Task: estimate the Boltzmann equation in r2SCAN+rVV10, with Cs's mass set to 39.1 result for CsVW2S6 (space group P-62m) (temperature: 300, mass of: Cs, mass: 39.1).
Answer: mean lattice thermal conductivity at 300 K by the Boltzmann equation in r2SCAN, with one element's mass changed 9.18 W/(m K), lattice thermal conductivity in its best direction at 300 K by the Boltzmann equation in r2SCAN, with one element's mass changed 13.10 W/(m K), lattice thermal conductivity in its worst direction at 300 K by the Boltzmann equation in r2SCAN, with one element's mass changed 1.33 W/(m K), ratio of the best direction's lattice thermal conductivity to the worst's at 300 K by the Boltzmann equation in r2SCAN, with one element's mass changed 9.82, mean lattice thermal conductivity with one isotope of each element at 300 K by the Boltzmann equation in r2SCAN, with one element's mass changed 9.32 W/(m K) and mean width of the phonons, as a share of their frequency, at 300 K by the Boltzmann equation in r2SCAN, with one element's mass changed 0.56 %

Q: What does Boltzmann equation in r2SCAN, with Sc's mass set to 175 give for LuScH2O2 (space group P-4m2) (temperature: 300, grain: 20, mass of: Sc, mass: 175.0)?
A: The mean lattice thermal conductivity at 300 K by the Boltzmann equation in r2SCAN, with one element's mass changed is 13.46 W/(m K), the lattice thermal conductivity in its best direction at 300 K by the Boltzmann equation in r2SCAN, with one element's mass changed is 14.08 W/(m K), the lattice thermal conductivity in its worst direction at 300 K by the Boltzmann equation in r2SCAN, with one element's mass changed is 12.22 W/(m K), the ratio of the best direction's lattice thermal conductivity to the worst's at 300 K by the Boltzmann equation in r2SCAN, with one element's mass changed is 1.15, the mean lattice thermal conductivity with one isotope of each element at 300 K by the Boltzmann equation in r2SCAN, with one element's mass changed is 13.46 W/(m K) and the mean width of the phonons, as a share of their frequency, at 300 K by the Boltzmann equation in r2SCAN, with one element's mass changed is 1.80 %.

Q: What does Boltzmann equation in r2SCAN+rVV10, with Si's mass set to 65.4 give for chalcopyrite ZnSiAs2 (space group I-42d) (temperature: 300, mass of: Si, mass: 65.4)?
A: The mean lattice thermal conductivity at 300 K by the Boltzmann equation in r2SCAN, with one element's mass changed is 22.85 W/(m K), the lattice thermal conductivity in its best direction at 300 K by the Boltzmann equation in r2SCAN, with one element's mass changed is 23.03 W/(m K), the lattice thermal conductivity in its worst direction at 300 K by the Boltzmann equation in r2SCAN, with one element's mass changed is 22.48 W/(m K), the ratio of the best direction's lattice thermal conductivity to the worst's at 300 K by the Boltzmann equation in r2SCAN, with one element's mass changed is 1.02, the mean lattice thermal conductivity with one isotope of each element at 300 K by the Boltzmann equation in r2SCAN, with one element's mass changed is 23.39 W/(m K) and the mean width of the phonons, as a share of their frequency, at 300 K by the Boltzmann equation in r2SCAN, with one element's mass changed is 0.57 %.

Task: estimate the Boltzmann equation in r2SCAN, with Ba's mass set to 226 result for BaTaNbSe4 (space group Pbcm) (temperature: 300, mass of: Ba, mass: 226.0).
Answer: mean lattice thermal conductivity at 300 K by the Boltzmann equation in r2SCAN, with one element's mass changed 3.11 W/(m K), lattice thermal conductivity in its best direction at 300 K by the Boltzmann equation in r2SCAN, with one element's mass changed 4.02 W/(m K), lattice thermal conductivity in its worst direction at 300 K by the Boltzmann equation in r2SCAN, with one element's mass changed 1.83 W/(m K), ratio of the best direction's lattice thermal conductivity to the worst's at 300 K by the Boltzmann equation in r2SCAN, with one element's mass changed 2.19, mean lattice thermal conductivity with one isotope of each element at 300 K by the Boltzmann equation in r2SCAN, with one element's mass changed 3.18 W/(m K) and mean width of the phonons, as a share of their frequency, at 300 K by the Boltzmann equation in r2SCAN, with one element's mass changed 0.79 %

Task: estimate the Boltzmann equation in r2SCAN, with O's mass set to 32.3 result for PtSn3O8 (space group Cmmm) (temperature: 300, mass of: O, mass: 32.3).
Answer: mean lattice thermal conductivity at 300 K by the Boltzmann equation in r2SCAN, with one element's mass changed 28.39 W/(m K), lattice thermal conductivity in its best direction at 300 K by the Boltzmann equation in r2SCAN, with one element's mass changed 38.18 W/(m K), lattice thermal conductivity in its worst direction at 300 K by the Boltzmann equation in r2SCAN, with one element's mass changed 23.09 W/(m K), ratio of the best direction's lattice thermal conductivity to the worst's at 300 K by the Boltzmann equation in r2SCAN, with one element's mass changed 1.65, mean lattice thermal conductivity with one isotope of each element at 300 K by the Boltzmann equation in r2SCAN, with one element's mass changed 29.01 W/(m K) and mean width of the phonons, as a share of their frequency, at 300 K by the Boltzmann equation in r2SCAN, with one element's mass changed 0.67 %

Q: What does Boltzmann equation in r2SCAN, with Co's mass set to 30 give for ThCoSb (space group F-43m) (temperature: 300, mass of: Co, mass: 30.0)?
A: The mean lattice thermal conductivity at 300 K by the Boltzmann equation in r2SCAN, with one element's mass changed is 5.60 W/(m K), the lattice thermal conductivity in its best direction at 300 K by the Boltzmann equation in r2SCAN, with one element's mass changed is 5.60 W/(m K), the lattice thermal conductivity in its worst direction at 300 K by the Boltzmann equation in r2SCAN, with one element's mass changed is 5.60 W/(m K), the ratio of the best direction's lattice thermal conductivity to the worst's at 300 K by the Boltzmann equation in r2SCAN, with one element's mass changed is 1.00, the mean lattice thermal conductivity with one isotope of each element at 300 K by the Boltzmann equation in r2SCAN, with one element's mass changed is 5.61 W/(m K) and the mean width of the phonons, as a share of their frequency, at 300 K by the Boltzmann equation in r2SCAN, with one element's mass changed is 3.90 %.

Task: estimate the Boltzmann equation in r2SCAN+rVV10, with K's mass set to 85.5 result for KAg3Sn4Si6As12 (space group R3m) (temperature: 300, mass of: K, mass: 85.5).
Answer: mean lattice thermal conductivity at 300 K by the Boltzmann equation in r2SCAN, with one element's mass changed 0.91 W/(m K), lattice thermal conductivity in its best direction at 300 K by the Boltzmann equation in r2SCAN, with one element's mass changed 0.91 W/(m K), lattice thermal conductivity in its worst direction at 300 K by the Boltzmann equation in r2SCAN, with one element's mass changed 0.90 W/(m K), ratio of the best direction's lattice thermal conductivity to the worst's at 300 K by the Boltzmann equation in r2SCAN, with one element's mass changed 1.01, mean lattice thermal conductivity with one isotope of each element at 300 K by the Boltzmann equation in r2SCAN, with one element's mass changed 0.92 W/(m K) and mean width of the phonons, as a share of their frequency, at 300 K by the Boltzmann equation in r2SCAN, with one element's mass changed 1.48 %

Task: estimate the Boltzmann equation in r2SCAN+rVV10, with Pd's mass set to 195.1 result for CuPd2O3 (space group Cccm) (temperature: 300, mass of: Pd, mass: 195.1) (remark: without scattering by spins).
Answer: mean lattice thermal conductivity at 300 K by the Boltzmann equation in r2SCAN, with one element's mass changed 44.70 W/(m K), lattice thermal conductivity in its best direction at 300 K by the Boltzmann equation in r2SCAN, with one element's mass changed 50.60 W/(m K), lattice thermal conductivity in its worst direction at 300 K by the Boltzmann equation in r2SCAN, with one element's mass changed 34.37 W/(m K), ratio of the best direction's lattice thermal conductivity to the worst's at 300 K by the Boltzmann equation in r2SCAN, with one element's mass changed 1.47, mean lattice thermal conductivity with one isotope of each element at 300 K by the Boltzmann equation in r2SCAN, with one element's mass changed 49.15 W/(m K) and lattice thermal conductivity along a at 300 K by the Boltzmann equation in r2SCAN, with one element's mass changed 34.37 W/(m K)